First-principles data

At the B3LYP-D4/C-PCM level, the second intermediate in the aqueous cleavage of the Si-O bond of SiF3-OSiH3 (a cluster model of SiO2) by water (helped by H3PO4) (3 further explicit waters, etchant at 1 mol/L, associative path; at this point: adduct) shows a Si-O distance (bond to the leaving group) of 1.686 Å. According to B3LYP-D4/C-PCM, the intermediate in the aqueous cleavage of the Si-O bond of Si(OH)-O at a corner of the cage Si4O6, whose other corners bear H (a cluster model of SiO2) by acid hydrolysis with H3O⁺ (3 further explicit waters, etchant at 1 mol/L, associative path; at this point: adduct) has a Si-O distance (bond to the leaving group) of 1.708 Å.